Simulation summary

Be2SnSiP4 [I-4], (100) surface, 5.2 Å film / DFT-LDA (remark: doubtful: it includes the strain energy of another functional's geometry) / surface energy: 1.12 J/m²